First-principles data

Fe2KAsSe [Amm2]
functional: DFT (r2SCAN)
net moment: 0.00 μB per atom

Ca2Mg3Hg3Sb [P63/mcm]
functional: DFT (r2SCAN)
net moment: 0.00 μB per atom

Rh2Ga9 [Pc]
functional: DFT (r2SCAN)
net moment: 0.00 μB per atom

W3Nb5Li5O24 [R3]
functional: DFT (r2SCAN)
net moment: 0.00 μB per atom

MgSbS2Br [C2/m]
functional: rev-vdW-DF2
net moment: 0.00 μB per atom

Mg2Th [Fd-3m]
functional: DFT (r2SCAN)
net moment: 0.00 μB per atom

SnP2O4F5 [P4/nnc]
functional: r2SCAN+rVV10
net moment: 0.00 μB per atom

SnIrLi3 [R3m]
functional: DFT (r2SCAN)
net moment: 0.00 μB per atom